Calculated properties

[HSE] Ba3SrO4 (Pm-3m): formation energy = -2.57 eV per atom
[r²SCAN] CaY6SbS7 (F-43m): formation energy = -2.19 eV per atom
[r2SCAN+D4] WO2 (P63/mmc): formation energy = -2.08 eV per atom; vs lab value: WO2 (P21/c): formation enthalpy = -587 kJ/mol
[HSE06+D3] HgInAlTe4 (I-4): formation energy = -0.39 eV per atom
[r²SCAN] DyAlWO6 (Pna21): formation energy = -3.13 eV per atom
[r²SCAN] BeSiB2N4 (I-4): formation energy = -1.25 eV per atom
[r²SCAN] Ag2BeSiO4 (C2221): formation energy = -1.92 eV per atom
[r2SCANh] AgCu5O3 (P-3m1): formation energy = -0.48 eV per atom
[r2SCAN+rVV10] NbV2Se6 (P-31m): formation energy = -0.89 eV per atom
[r2SCAN+U] Li2NiO3 (C2/m): formation energy = -1.60 eV per atom
[r2SCAN+rVV10] PbSiF6 (P-1): formation energy = -3.19 eV per atom
[r²SCAN] CsHg2AlSe4 (P3121): formation energy = -0.81 eV per atom
[r2SCAN+rVV10] GeSbSe (Cmm2): formation energy = -0.10 eV per atom
[r2SCAN+rVV10] Ni3Te4 (R-3m): formation energy = -0.19 eV per atom
[r²SCAN] KBaInMoO6 (F-43m): formation energy = -2.36 eV per atom
[r²SCAN] LiScMg2B8 (P6/mmm): formation energy = -0.31 eV per atom
[GGA-PBEsol] LiNiGe (P4/nmm): formation energy = -0.36 eV per atom
[r²SCAN] TaMoNiB2 (Imm2): formation energy = -0.65 eV per atom
[r²SCAN] Ni2AsSe (P-6m2): formation energy = -0.27 eV per atom
[GGA-PBEsol] Ru3Os6Ga3Al3GeSi8 (P-1): formation energy = -0.49 eV per atom
[HSE06+D3] SnSb2Se (R3m): formation energy = -0.20 eV per atom
[r2SCAN+rVV10] Te3Se4 (R-3m): formation energy = 0.12 eV per atom
[r²SCAN] MoO3 (R-3c): formation energy = -1.96 eV per atom; vs lab value: MoO3 (Pnma): formation enthalpy = -755 kJ/mol, or -1.956 eV/atom (298 K)
[GGA-PBEsol] Fe3Al4Si (P4/mmm): formation energy = -0.40 eV per atom